{"formula": "Si₃Ge₂Sn", "sg": "I4̄m2", "xc": "hybrid DFT (HSE06)", "calculated band gap [eV]": 0.76}
{"formula": "Zn₂SnPbSb₄ (zinc tin lead antimonide)", "sg": "I4̄", "case": "at 3 GPa", "xc": "PET-OMat-S (machine-learned potential)", "V/N [Å³ per atom]": 31.3}
{"formula": "ordered Hf₀.₅Zr₀.₅S₂", "sg": "P3̄m1", "xc": "PBEsol on HSE06 bands+SOC", "isotropic average of the electron mobility at room temperature [cm² V⁻¹ s⁻¹]": 19.16, "in-plane (basal) electron mobility at room temperature [cm² V⁻¹ s⁻¹]": 26.85, "μe,∥c (300 K) [cm² V⁻¹ s⁻¹]": 3.777, "300 K hole mobility μp, avg. over crystal directions [cm² V⁻¹ s⁻¹]": 24.14, "μh (∥ c, 300 K) [cm² V⁻¹ s⁻¹]": 52.74}
{"formula": "intermetallic ScAg₂Zn₃", "sg": "P6/mmm", "xc": "HSEsol", "D(E) averaged from about 0.2 eV below to about 0.2 eV above EF [states/eV per atom]": 0.357}
{"formula": "cubic tantalum carbide", "case": "-0.8% biaxial strain in the (110) plane", "xc": "DFT (r2SCAN)", "remark": "doubtful", "resistivity ρ at 300 K [uOhm cm]": 18.5, "lab value": "unstrained TaC (fcc, Fm-3m): resistivity = 30 μΩ cm (293 K)"}
{"formula": "V5Ga", "sg": "Cmmm", "xc": "PET-OMat-S (machine-learned potential)", "remark": "without LO-TO splitting", "highest-frequency Γ mode without LO–TO splitting [1/cm]": 312}
{"formula": "TiFe2Co2Au", "sg": "Imm2", "case": "+1% biaxial strain in the (001) plane", "xc": "DFT (r2SCAN)", "remark": "doubtful", "softest optical mode frequency at q = 0 (negative if unstable) [1/cm]": 112.3}
{"formula": "CdSnAsBi", "sg": "I2₁2₁2₁", "xc": "DFT-PBEsol", "formation energy per atom [eV atom⁻¹]": 0.04}